Simulation summary

Ag5Al4 (space group I4/mmm)
functional: SCAN+rVV10
remark: doubtful: it includes the strain energy of another functional's geometry
total energy with respect to the P-1 structure: 24.61 meV atom⁻¹

CsIBr6 (space group C2/m)
functional: DFT (LDA)
remark: doubtful: it includes the strain energy of another functional's geometry
total energy with respect to the P-1 structure: 52.55 meV atom⁻¹